DFT results

At the r2SCAN level, Ba2AlNbO6 (R-3m) shows a mean Bader charge (Ba) of 1.60 e, a mean Bader charge (Al) of 2.58 e, a mean Bader charge (Nb) of 2.78 e and a mean Bader charge (O) of -1.43 e. At the r2SCAN level, Au2CdY (No. 225) shows a mean Bader charge (Y) of 1.81 e, a mean Bader charge (Au) of -1.05 e and a mean Bader charge (Cd) of 0.29 e. At the r2SCAN level, MgOSc2 (No. 160) shows a mean Bader charge (Sc) of 1.12 e, a mean Bader charge (Mg) of 0.16 e and a mean Bader charge (O) of -1.61 e. According to r2SCAN+rVV10, Br9Cs3Cu2Sn (No. 164) has a mean Bader charge (Cs) of 0.85 e, a mean Bader charge (Cu) of 0.72 e, a mean Bader charge (Sn) of 1.46 e and a mean Bader charge (Br) of -0.60 e. According to r2SCAN+rVV10, C15H17Cl2NO (No. 9) has a mean Bader charge (C) of 0.14 e, a mean Bader charge (H) of 0.03 e, a mean Bader charge (O) of -1.12 e, a mean Bader charge (N) of -1.09 e and a mean Bader charge (Cl) of -0.23 e. At the r2SCAN+rVV10 level, BaCl8In2Th (No. 47) shows a mean Bader charge (Ba) of 1.62 e, a mean Bader charge (In) of 0.84 e, a mean Bader charge (Th) of 2.64 e and a mean Bader charge (Cl) of -0.74 e. According to r2SCAN+rVV10, CaCs2HgSb2 (No. 72) has a mean Bader charge (Cs) of 0.69 e, a mean Bader charge (Ca) of 1.36 e, a mean Bader charge (Hg) of -0.19 e and a mean Bader charge (Sb) of -1.27 e. At the r2SCAN level, GaAlSn (P21/m) shows a mean Bader charge (Ga) of -0.51 e, a mean Bader charge (Al) of 0.67 e and a mean Bader charge (Sn) of -0.16 e. According to r2SCAN+rVV10, CaI2·2H2O (C2/m) has a mean Bader charge (Ca) of 1.59 e, a mean Bader charge (O) of -1.26 e, a mean Bader charge (H) of 0.60 e and a mean Bader charge (I) of -0.74 e. At the r2SCAN level, Ga4Hf2Zr (No. 139) shows a mean Bader charge (Hf) of 1.10 e, a mean Bader charge (Zr) of 1.39 e and a mean Bader charge (Ga) of -0.90 e. According to r2SCAN+rVV10, C12H12CdCl2N4 (No. 2) has a mean Bader charge (Cd) of 1.22 e, a mean Bader charge (C) of 0.23 e, a mean Bader charge (N) of -1.08 e, a mean Bader charge (H) of 0.14 e and a mean Bader charge (Cl) of -0.69 e. At the r2SCAN+rVV10 level, C18H10CrO5 (P-1) shows a mean Bader charge (Cr) of 1.19 e, a mean Bader charge (H) of 0.10 e, a mean Bader charge (C) of 0.21 e and a mean Bader charge (O) of -1.21 e. At the r2SCAN+U level, Ru-1212 (Cu2GdO8RuSr2) (No. 123) shows a mean Bader charge (Sr) of 1.65 e, a mean Bader charge (Gd) of 2.14 e, a mean Bader charge (Cu) of 1.12 e, a mean Bader charge (Ru) of 2.15 e and a mean Bader charge (O) of -1.23 e. At the r2SCAN+rVV10 level, Ce2K3ScSe6 (No. 12) shows a mean Bader charge (K) of 0.80 e, a mean Bader charge (Ce) of 1.81 e, a mean Bader charge (Sc) of 1.84 e and a mean Bader charge (Se) of -1.31 e. At the r2SCAN level, ErSi (No. 62) shows a mean Bader charge (Er) of 1.41 e and a mean Bader charge (Si) of -1.41 e. According to r2SCAN, Ni8Y3Zr (No. 160) has a mean Bader charge (Y) of 1.48 e, a mean Bader charge (Zr) of 1.39 e and a mean Bader charge (Ni) of -0.73 e. At the r2SCAN+U+rVV10 level, C7H11NNiO8 (No. 2) shows a mean Bader charge (N) of -1.32 e, a mean Bader charge (H) of 0.49 e, a mean Bader charge (Ni) of 1.39 e, a mean Bader charge (C) of 0.66 e and a mean Bader charge (O) of -1.26 e. At the r2SCAN level, Ir2VZn (No. 123) shows a mean Bader charge (V) of 1.33 e, a mean Bader charge (Ir) of -0.93 e and a mean Bader charge (Zn) of 0.53 e. According to r2SCAN, CuInPdPt (No. 216) has a mean Bader charge (Pd) of -0.34 e, a mean Bader charge (Pt) of -0.83 e, a mean Bader charge (Cu) of 0.28 e and a mean Bader charge (In) of 0.89 e. According to r2SCAN, Co2Ga5Ti4 (No. 10) has a mean Bader charge (Ti) of 1.28 e, a mean Bader charge (Co) of -1.18 e and a mean Bader charge (Ga) of -0.55 e. According to r2SCAN, CsF5Tc (No. 26) has a mean Bader charge (Cs) of 0.96 e, a mean Bader charge (Tc) of 2.40 e and a mean Bader charge (F) of -0.67 e. According to r2SCAN, Cu2Pd2V (No. 12) has a mean Bader charge (V) of 1.22 e, a mean Bader charge (Pd) of -0.56 e and a mean Bader charge (Cu) of -0.05 e. At the r2SCAN level, Ta6W5Ge (Immm) shows a mean Bader charge (Ta) of 0.75 e, a mean Bader charge (W) of -0.72 e and a mean Bader charge (Ge) of -0.90 e. According to r2SCAN, LaBiO2S (P3m1) has a mean Bader charge (La) of 2.05 e, a mean Bader charge (Bi) of 1.80 e, a mean Bader charge (O) of -1.31 e and a mean Bader charge (S) of -1.23 e. At the r2SCAN+U level, CdF6MoTl (No. 163) shows a mean Bader charge (Tl) of 0.93 e, a mean Bader charge (Cd) of 1.51 e, a mean Bader charge (Mo) of 2.16 e and a mean Bader charge (F) of -0.77 e. According to r2SCAN+rVV10, C10H14Cl4 (No. 4) has a mean Bader charge (C) of 0.05 e, a mean Bader charge (H) of 0.05 e and a mean Bader charge (Cl) of -0.30 e. At the r2SCAN+rVV10 level, BiBr4Hg2Tl (No. 8) shows a mean Bader charge (Tl) of 0.69 e, a mean Bader charge (Bi) of 1.43 e, a mean Bader charge (Hg) of 0.06 e and a mean Bader charge (Br) of -0.56 e. At the r2SCAN level, Rh2SbTi (No. 139) shows a mean Bader charge (Rh) of -0.72 e, a mean Bader charge (Ti) of 1.44 e and a mean Bader charge (Sb) of 0.01 e. At the r2SCAN+U+rVV10 level, F8OW2 (No. 13) shows a mean Bader charge (W) of 3.08 e, a mean Bader charge (O) of -1.03 e and a mean Bader charge (F) of -0.64 e. According to r2SCAN, SrSbO2Cl (Cmcm) has a mean Bader charge (Sr) of 1.65 e, a mean Bader charge (Sb) of 1.88 e, a mean Bader charge (O) of -1.35 e and a mean Bader charge (Cl) of -0.84 e. According to r2SCAN, FeNiRh2 (I-4m2) has a mean Bader charge (Fe) of 0.67 e, a mean Bader charge (Ni) of 0.04 e and a mean Bader charge (Rh) of -0.36 e. At the r2SCAN+rVV10 level, Bi4CaIn (No. 63) shows a mean Bader charge (Ca) of 1.36 e, a mean Bader charge (In) of -0.04 e and a mean Bader charge (Bi) of -0.33 e.